- ordered Ga0.5Al0.5Bi [R3m, rhombohedral]: DFT (PBEsol) mean density of states in a window of roughly ±0.2 eV centred on EF 0.055 states/eV per atom
- tetragonal YSi2, under biaxial strain of -1.5% in the (110) plane: HSE06 hybrid DFT mean density of states in a window of roughly ±0.2 eV centred on EF 0.295 states/eV per atom, E_strain 5.398 meV/atom, mean in-plane stress (negative in compression) -3.061 GPa
- PtVSi [P6_3/mmc, hexagonal]: DFT (PBEsol) mean density of states in a window of roughly ±0.2 eV centred on EF 0.945 states/eV per atom, spin polarization P close to the Fermi level 8.04 %, highest spin moment of any atom 0.348 μB
- Sc3HfAl2C2 [P3m1], on the lattice of Sc3HfSn2C2: mBEEF mean density of states in a window of roughly ±0.2 eV centred on EF 0.451 states/eV per atom
- AlCuLaSi2 [I4mm, tetragonal]: HSE06 hybrid DFT mean density of states in a window of roughly ±0.2 eV centred on EF 0.204 states/eV per atom
- As2Te2Se [Immm, orthorhombic]: HISS mean density of states in a window of roughly ±0.2 eV centred on EF 0.305 states/eV per atom
- SrRu2GeAs [I4mm], +2% biaxial strain in the (001) plane: SCAN mean density of states in a window of roughly ±0.2 eV centred on EF 0.476 states/eV per atom
- MoS3 [Imma, orthorhombic], under biaxial strain of -2% in the (001) plane: GFN1-xTB (tight binding) mean density of states in a window of roughly ±0.2 eV centred on EF 0.592 states/eV per atom, E_strain 8.566 meV/atom, mean in-plane stress (negative in compression) -3.298 GPa